Calculated properties

| formula | space group | theory | net magnetic moment [μB/atom] |
|---|---|---|---|
| PdCs2F4 | P4_2/mnm, #136 | r2SCAN+rVV10 | 0.00 |
| Zn4AgRh3 | P4/mmm, #123 | r²SCAN | 0.00 |
| RhVO4 | I41md | r2SCAN+rVV10 | 0.00 |
| tetragonal zircon BiVO4 | I41/amd | GGA-PBE | 0.00 |
| FeMnRbS3 | C2/m, #12 | r2SCAN+rVV10 | 0.00 |
| La5Ge3P | P6_3/mcm, #193 | r²SCAN | 0.00 |
| Th4Ce4La3 | I4/mmm, #139 | r²SCAN | 0.00 |
| SnF4 | I4122 | GGA-PBE | 0.00 |